crystal, symmetry, theory, remark, E_form [eV/atom]
rhombohedral Y5N, R-3m, WC, -, -0.7
NiIn2, Fddd, LDA, doubtful: it includes the strain energy of another functional's geometry, -0.1
cubic ScIrCoSn, F-43m, r2SCAN, -, -0.6
orthorhombic Sr2NiRu3Ge4, C222, MACE-MPA-0 (machine-learned potential), -, -0.5